Simulation summary

crystal	space group	case	theory	result
tetragonal barium iridium zinc nitride (Ba2IrZnN)	P4/mmm	-	DFT (r2SCAN)	length of lattice vector a 5.800 Å; lattice parameter c 3.781 Å
Ga4Al2N3P3	R3	C substituting for N, 1 in 6	DFT (r2SCAN)	length of lattice vector a 5.984 Å; lattice parameter c 17.74 Å; doped-site bond distance d_avg, averaged over the 4 nearest neighbours 2.021 Å; change in cell volume per atom -0.133 %
trigonal AlGa7Se4Te4	P3m1	-	r2SCAN+D3(BJ)	length of lattice vector a 3.920 Å; lattice parameter c 33.10 Å
tetragonal intermetallic Mo5RuAl2	P-4m2	Ge dopant on an Al site, 1 in 8	DFT (r2SCAN)	length of lattice vector a 4.913 Å; lattice parameter c 4.939 Å; doped-site bond distance d_avg, averaged over the 12 nearest neighbours 2.752 Å; change in cell volume per atom -0.060 %
zircon-type O4VY	-	Nb dopant on an Y site, 1 in 6	DFT (r2SCAN)	length of lattice vector a 7.058 Å; lattice parameter c 6.252 Å; doped-site bond distance d_avg, averaged over the 8 nearest neighbours 2.199 Å; change in cell volume per atom -2.707 %
monoclinic BIn4Sb5	Cm	-	DFT (r2SCAN)	length of lattice vector a 7.720 Å; b-axis length 22.32 Å; lattice parameter c 4.426 Å
Ga3Al5P7As	R3m	Zn substituting for Ga (site 1 of 3), 1 in 9	DFT (r2SCAN)	length of lattice vector a 3.885 Å; lattice parameter c 76.07 Å; doped-site bond distance d_avg, averaged over the 4 nearest neighbours 2.372 Å; change in cell volume per atom -0.089 %
In5AlN5As	P1	-	DFT (r2SCAN)	length of lattice vector a 3.535 Å; b-axis length 6.248 Å; lattice parameter c 9.569 Å
orthorhombic hafnium platinum silicide (HfPtSi)	Pnma	Ga dopant on a Si site, 1 in 8	DFT (r2SCAN)	length of lattice vector a 6.573 Å; b-axis length 3.896 Å; lattice parameter c 7.550 Å; doped-site bond distance d_avg, averaged over the 9 nearest neighbours 2.688 Å; change in cell volume per atom 0.691 %
SrRh2O6	P-31m	-	DFT (r2SCAN)	length of lattice vector a 5.183 Å; lattice parameter c 5.339 Å; calculated density 5.206 g/cm3; mean nearest-neighbour distance 2.011 Å; minimum distance between any two atoms 1.948 Å
orthorhombic Ge2Si3Sn	Pmm2	Bi dopant on a Sn site (site 1 of 2), 1 in 4	DFT (r2SCAN)	length of lattice vector a 4.028 Å; b-axis length 4.041 Å; lattice parameter c 17.26 Å; doped-site bond distance d_avg, averaged over the 4 nearest neighbours 2.705 Å; change in cell volume per atom 0.986 %
hexagonal intermetallic WCo	P6_3/mmc	-	DFT (r2SCAN)	length of lattice vector a 4.799 Å; lattice parameter c 7.735 Å